crystal  symmetry  system  theory  result
LiMgMnTe3  #8  -  r2SCAN  formation energy per atom -0.73 eV atom⁻¹
InAlSnCl6  Pna21  -  r2SCAN  formation energy per atom -1.39 eV atom⁻¹
Na2Li5Ca4Bi5  #82  -  r2SCAN  formation energy per atom -0.77 eV atom⁻¹
SrMgHgSn  #216  -  r2SCAN  mass density 6.56 g/cm^3; ΔE vs. competing phases 86 meV/atom; atomisation energy per atom 2.27 eV atom⁻¹
RbLaO2  #166  -  derived from G0W0 with the Bethe-Salpeter equation (from r2SCAN)  calculated distance of the optical gap E_opt from 5.2 eV 0.34 eV
BaAgP7  #2  -  r2SCAN  mean atomic volume 27.7 A^3/atom
Tl3PS4  #2  -  an optimally tuned hybrid (PBE-based, with a spin-orbit correction)  calculated Eg,dir − Eg,fund (OT hybrid functional) 0.13 eV
Zr2Nb4Al4C9  #166  spin-paired calculation  r2SCAN  mass density 5.79 g/cm^3; atomisation energy per atom 6.85 eV atom⁻¹; N(EF) 0.196 per eV per atom
LiSbS2  #15  -  G0W0 from r2SCAN (with r2SCAN's spin-orbit coupling added)  calculated direct QP gap (G₀W₀+SOC) 0.96 eV; calculated minimum direct gap minus fundamental gap from G0W0 with spin-orbit coupling 0.05 eV
CoMn2O4  #74  -  r2SCAN+U+rVV10  formation energy per atom -1.78 eV atom⁻¹
Hf3O4F4  #65  -  HSE06  calculated band gap 6.01 eV
PdSeS  #29  -  vdW-DF3-opt2  formation energy per atom -0.28 eV atom⁻¹